Simulation summary

| compound | symmetry | theory | result |
|---|---|---|---|
| technetium(IV) chloride | Pbca | r2SCAN+rVV10 | mh* along c 28 m_e; mh* along b 35 m_e |
| Ba3Fe3Se7 | P63mc | r2SCAN+rVV10 | max. atomic-sphere spin moment ms 3.34 Bohr magnetons; average spin splitting in the highest 1 eV of occupied states 0.018 eV; splitting between spin-up and spin-down bands averaged over the bottom 1 eV of empty states 0.009 eV; energy of the lowest competing magnetic order relative to the lowest altermagnetic order 0.8 meV per magnetic atom |